{"formula": "Sc2Pt8P (scandium platinum phosphide)", "sg": "P4/mmm", "xc": "r2SCAN", "atomic volume [Å³/atom]": 16}
{"formula": "Nb-Li compound NbLi7", "sg": "Fm-3m", "xc": "SCAN", "remark": "doubtful: a missing or small moment may come from starting with too little spin, or none", "electronic DOS in a window of about ±0.2 eV centered on the Fermi energy [states/eV per atom]": 1.492}
{"formula": "low-temperature monoclinic BaBiO3", "sg": "P21/c", "xc": "HSE06", "theoretical energy band gap [eV]": 0.7}
{"formula": "NbVBr6 (niobium vanadium bromide)", "sg": "P-31m", "xc": "LAK", "net magnetization [μ_B/atom]": 0.3}
{"formula": "CuPbSiP3", "sg": "Cm", "xc": "r2SCAN", "atomic volume [Å³/atom]": 21}
{"formula": "MgCdHg2Se4", "sg": "P4mm", "xc": "r2SCAN", "electronic DOS in a window of about ±0.2 eV centered on the Fermi energy [states/eV per atom]": 0.357}
{"formula": "Ca3PbH2 (calcium lead hydride)", "sg": "Cmcm", "xc": "r2SCAN", "Debye temperature ΘD from the average sound velocity [K]": 298.1}
{"formula": "Sr-Au-Sn compound SrAu2Sn2", "sg": "P4/nmm", "xc": "HISS+SOC", "theoretical energy band gap [eV]": 0.0}
{"formula": "Al-Co compound Al2Co", "sg": "I41/amd", "xc": "MACE-MPA-0 (machine-learned potential)", "formation energy from the elements [eV per atom]": -0.4}
{"formula": "Na2SiS3", "sg": "Cmc21", "case": "on the lattice of Ag2SiS3", "xc": "HSE06", "theoretical Eg (direct) [eV]": 4.327}
{"formula": "MgV2P2O10", "sg": "C2/m", "case": "under uniaxial strain of -1% in the [010] direction", "xc": "PBEsol", "net magnetization [μ_B/atom]": 0.1}
{"formula": "CaMoF6 (calcium molybdenum fluoride)", "sg": "R-3m", "xc": "r2SCAN", "net magnetization [μ_B/atom]": 0.2}
{"formula": "K-Cd-Zn-Sn compound K4CdZnSn2", "sg": "Cm", "xc": "r2SCAN", "energy per atom referenced to the C2/m-ordered phase with 100% unlike pairs [meV atom⁻¹]": 0.607}
{"formula": "La-Y-Fe compound LaY2Fe9", "sg": "R-3m", "xc": "SOGGA", "remark": "doubtful: it includes the strain energy of another functional's geometry", "formation energy from the elements [eV per atom]": 0.0}
{"formula": "Pb4ZnS5 (lead zinc sulfide)", "sg": "R-3m", "xc": "PBEsol", "atomic volume [Å³/atom]": 24}
{"formula": "Au-Cu compound AuCu", "sg": "Pm-3m", "case": "+1.2% isotropic strain within the (001) plane", "xc": "r2SCAN", "electronic DOS in a window of about ±0.2 eV centered on the Fermi energy [states/eV per atom]": 0.291, "⟨vF⟩ [10⁵ m/s]": 11.16, "average of the two in-plane principal stresses (tension taken as positive) [GPa]": -0.333}